| crystal | space group | system | method | remark | result | experiment |
|---|---|---|---|---|---|---|
| HfNbN2(100) surface | Pbcm, No. 57 | 12.2-Å-thick slab | DFT (PBEsol) | - | work function 4.0 eV | - |
| UPd2Si2 | Fmmm | - | DFT (LDA) | - | density of states within about 0.4 eV of the Fermi level 1.561 states/eV per atom; largest spin moment on one atom 1.796 μB | UPd2Si2 (ThCr2Si2 type, I4/mmm): ordered moment 1.9 μB (for U, 8 K, elastic neutron scattering) |
| Heusler TiCo2Al | Fm-3m | Pt substituting for Co, 1 in 16 | DFT (r2SCAN) | doubtful: the average over energy may be far from the value at the Fermi level itself, and can even change the other way | spin polarisation near the Fermi level 85.45 % | - |
| Ba4Ag3Cu | Pmm2, No. 25 | - | HSE12 | - | density of states within about 0.4 eV of the Fermi level 0.588 states/eV per atom | - |
| CoPt2(10-10) surface | P-62m, No. 189 | 6.3-Å-thick slab | DFT (PBEsol) | - | mean distance to the nearest neighbour 2.557 Å; distance between the film's outermost nuclei 4.511 Å; shortest distance between two atoms 2.484 Å | - |
| MnCo5(101) surface | P4/mmm, No. 123 | 7.1-Å-thick slab | hybrid DFT (HSE06) | doubtful: it includes the strain energy of another functional's geometry | surface energy 2.2 J/m2 | - |
| Sc5SiS4 | I4/m, No. 87 | Ga at the Si position, substituted fraction x = 1/4 | MS-B86bl | doubtful: it includes the strain energy of another functional's geometry | substitution energy 0.4 eV | - |
| CaSb(10-10) surface | P6_3/mmc, No. 194 | 8.2-Å-thick slab | PBEsol+D3(BJ) | - | work function 3.0 eV | - |